Computed values

MnNiP₄ [P2/m, no. 10] | r²SCAN | width of hyperbolic range 0.32 eV | mean interband ε2 from 800 to 2500 nm 11
LuBiV₂O₈ [I4̄m2, no. 119] | HSE06 | calculated least direct gap 4.25 eV | calculated band gap with spin-orbit coupling 3.86 eV | calculated least direct gap with spin-orbit coupling 3.90 eV
Lu5Ge3C [P63/mcm] | r²SCAN | colour CIELAB (L*) 72 | colour CIELAB (a*) -1 | colour CIELAB (b*) -5 | colour CIELAB (C*) 5
Ca₂ZnWO₆ [C2/m, no. 12] | r²SCAN | nearest neighbours (W–O) 1.91 Å | nearest neighbours (Zn–O) 2.06 Å | nearest neighbours (Ca–O) 2.30 Å
RbK₂PuI₈ [P1̄, no. 2] | r2SCAN+U | mean Bader charge (Rb) 0.88 e | mean Bader charge (K) 0.85 e | mean Bader charge (Pu) 1.86 e | mean Bader charge (I) -0.56 e
MgAg2Ga [P63/mmc] | r²SCAN | reflectance (450 nm) 62 % | reflectance (550 nm) 63 % | reflectance (633 nm) 67 % | reflectance (650 nm) 67 %
PbFePuO₆ [P3̄1c, no. 163] | r2SCAN+U shifted to the HSE06 gap | calculated onset above band gap 0.06 eV | onset of direct absorption at 10 per μm 2.32 eV | direct absorption at 589 nm 0.00 per μm | efficiency of an ideal solar cell 0.5 μm thick by direct absorption 19.5 %
Cs₃K₂P₄ [C2/m, no. 12] | r2SCAN+rVV10 | calculated least direct gap 0.47 eV
CsCuAlF6 [Pnma] | r2SCAN+U | volume 14.1 Å³ per atom
RhAgZn6 [Pmm2] | r²SCAN | interband ε2 (0.5 eV) 73 | interband ε2 (0.75 eV) 46 | interband ε2 (1 eV) 29 | interband ε2 (1.25 eV) 24 | interband ε2 (1.5 eV) 22 | interband ε2 (2 eV) 17
Ag₂V₃SbS₆ [Amm2, no. 38] | r²SCAN | largest spin moment within a sphere 0.53 μB
ScRhCu₄ [F4̄3m, no. 216] | r²SCAN | interband ε2 (3 eV) 11 | interband ε2 (5 eV) 6.4
YScRh [P6̄2m, no. 189] | r²SCAN | nearest neighbours (Sc–Rh) 2.65 Å | nearest neighbours (Y–Rh) 2.89 Å
BaGe [Cmcm] | r²SCAN | unscreened plasma energy of free electrons 1.84 eV | least unscreened plasma energy over polarisations 0.84 eV | lowest plasmon 9.36 eV | sunlight absorbed by an opaque piece 60 % | daylight through a 10 nm film 33 % | width of hyperbolic range 0.00 eV
C8H9NO5S [P-1] | r2SCAN+rVV10 | energy above hull 174 meV/atom | cohesive energy 4.86 eV/atom | density 1.70 g/cm³
Y₃OsO₇ [C222₁, no. 20] | r²SCAN | electron effective mass 1.80 electron masses
CrIrBe₄ [F4̄3m, no. 216] | r²SCAN | volume 9.5 Å³ per atom
Rh₃IrZn₄ [P4/mmm, no. 123] | r²SCAN | electrons per atom (filled shells, Rh 4d) 8.7 | band centre from the Fermi level (filled shells, Rh 4d) -1.91 eV | electrons per atom (filled shells, Ir 5d) 8.4 | band centre from the Fermi level (filled shells, Ir 5d) -2.24 eV | electrons per atom (filled shells, Zn 3d) 10 | band centre from the Fermi level (filled shells, Zn 3d) -6.71 eV
GdTiGe [P4/nmm] | r²SCAN | absorption of a small sphere in water (400 to 700 nm) 14 μm²/μm³ | absorption of a small sphere in water (700 to 1350 nm) 5.3 μm²/μm³
BiRuO₅ [P1, no. 1] | r2SCAN+rVV10 | electrons per atom (filled shells, Bi 6s) 1.6 | band centre from the valence band top (filled shells, Bi 6s) -8.77 eV | electrons per atom (filled shells, Bi 6p) 1.2 | band centre from the valence band top (filled shells, Bi 6p) -4.59 eV | electrons per atom (filled shells, Ru 4d) 5.3 | band centre from the valence band top (filled shells, Ru 4d) -5.78 eV
CuAu₈Sn₂ [Immm, no. 71] | r²SCAN | interband ε2 (0.5 eV) 97 | interband ε2 (0.75 eV) 68 | interband ε2 (1 eV) 56 | interband ε2 (1.25 eV) 38 | interband ε2 (1.5 eV) 26 | interband ε2 (2 eV) 15
Sb₂SeBr [R3̄m, no. 166] | r2SCAN+rVV10 | electrons per atom (filled shells, Sb 5s) 1.9 | band centre from the valence band top (filled shells, Sb 5s) -8.79 eV | electrons per atom (filled shells, Sb 5p) 2.7 | electrons per atom (filled shells, Se 4p) 4.4 | band centre from the valence band top (filled shells, Se 4p) -3.60 eV | electrons per atom (filled shells, Br 4p) 5.3
gallium arsenate [I4̄, no. 82] | r²SCAN | electron density of states mass 0.50 m_e | effective density of conduction states at 300 K 9e+18 per cm³ | distance to the next conduction band 4.36 eV | hole mass 7.4 m_e | hole density of states mass 15 m_e | effective density of valence states at 300 K 1.4e+21 per cm³
Hf₃NbS₈ [R3̄m, no. 166] | r2SCAN+rVV10 | nearest neighbours (Nb–S) 2.50 Å | nearest neighbours (Hf–S) 2.53 Å
Cu₄AlSi [Cmcm, no. 63] | r²SCAN | interband ε2 (3 eV) 9.6 | interband ε2 (5 eV) 7.3
NaAmMo₂O₈ [I4̄, no. 82] | r²SCAN | site moments (Am) 5.50 μB
ScRh₂Sb₂ [Pmmn, no. 59] | r²SCAN | interband ε2 (0.5 eV) 33 | interband ε2 (0.75 eV) 34 | interband ε2 (1 eV) 26 | interband ε2 (1.25 eV) 20 | interband ε2 (1.5 eV) 22 | interband ε2 (2 eV) 18
CuGe₄Te₅ [I4/mmm, no. 139] | r2SCAN+rVV10 | nearest neighbours (Cu–Te) 2.76 Å | nearest neighbours (Ge–Te) 2.85 Å
MgGa4 [Imma] | r²SCAN | resistivity times mean free path along worst axis 8.38 ×10⁻¹⁶ Ω m²
TiMnGa₅ [P4/mmm, no. 123] | r²SCAN | mean Bader basin volume (Ti) 11.2 Å³ | mean Bader basin volume (Mn) 12.7 Å³ | mean Bader basin volume (Ga) 17.2 Å³
K3NS2O6·H2O [P-1] | r2SCAN shifted to the HSE06 gap | refractive index at 589 nm (at 48° from c) 1.55 | refractive index at 589 nm (at 42° from c) 1.57 | refractive index at 589 nm (at 17° from b) 1.58
LiInZrBr6 [P-31c] | r2SCAN + spin-orbit coupling | valence spin splitting 0.00 meV | valence spin splitting coefficient α 0.00 eV Å | conduction spin splitting 0.00 meV | conduction spin splitting coefficient α 0.00 eV Å